Calculated properties

DFT-HSE06 predicts that Pd incorporated on the Zr sublattice (Pd_Zr) in monoclinic O2Zr (charge -1, spin 1/2, about C1 symmetry, nucleus: O with 1 Pd at 1.97 Å and 2 Zr at 2.06 to 2.09 Å, 1.97 Å from the atom with the most spin) has a p-orbital spin population in the atom's PAW sphere of 0.013 electrons.
DFT-HSE06 predicts that Zr incorporated on the Hf sublattice complexed with N incorporated on the O sublattice (Zr_Hf–N_O) in polar orthorhombic HfO2 [Pca21] (charge 0, spin 1/2, on the O site with 3 Hf at a mean 2.10 Å, about C1 symmetry, nucleus: O with 4 Hf at 2.12 to 2.26 Å, 2.8 Å from the atom with the most spin) (remark: the electron may be partly the host's own) has a p-orbital spin population in the atom's PAW sphere of 0.019 electrons.